hcp lanthanum in P6_3/mmc, no. 194, +2.4% uniaxial strain along [11-20], other dimensions held
functional: BLYP
average DOS within approximately ±0.2 eV of the Fermi level: 2.326 states/eV per atom
average vF: 2.862 10⁵ m/s
elastic strain energy: 3.415 meV per atom
uniaxial stress (+ tensile, − compressive): 0.957 GPa

TaNb5C6 in P-6, on the lattice of TaNb5N6
functional: DFT (r2SCAN)
mean nearest-neighbour distance: 2.124 angstrom
mean bond length between the C site and its 5 nearest neighbours: 2.145 angstrom

ordered Hf0.5Zr0.5GeO4 in Pmmm, no. 47
functional: MACE-MPA-0 (machine-learned potential)
remark: without LO-TO splitting
maximum zone-center phonon frequency (no LO-TO splitting): 843 cm^-1

N4NbTi3 in P4/mmm, no. 123, -1.2% uniaxial strain along [110]
functional: DFT (PBE)
average transverse strain: 0.207 %

IrO4W in Pmmm, no. 47
functional: WC
remark: doubtful: the average over energy may be far from the value at the Fermi level itself, and can even change the other way
average DOS within approximately ±0.4 eV of the Fermi level: 0.474 states/eV per atom

Cd4Se5Sn in I4/mmm, no. 139
functional: PET-OMat-S (machine-learned potential)
Hill shear modulus: 27.04 GPa
Hill Young's modulus EH: 69.67 GPa
C11: 87.73 GPa
C12: 41.55 GPa
C13: 33.72 GPa
C33: 100.7 GPa

NbTeSe, sheet
functional: PET-OMat-S (machine-learned potential)
average two-dimensional elastic modulus E2D: 59.71 N/m

IrMgO6Sr2 in Fm-3m, no. 225, +2% biaxial strain in the (111) plane
functional: DFT (PBE)
lattice parameter along the a axis: 8.025 angstrom
theoretical density: 6.272 g/cm^3
mean nearest-neighbour distance: 2.129 angstrom
min. Sr–1NN distance: 2.782 angstrom
largest Sr–ligand distance in the first coordination shell: 2.870 angstrom
out-of-plane strain ε⊥ for the (111) orientation: -1.401 %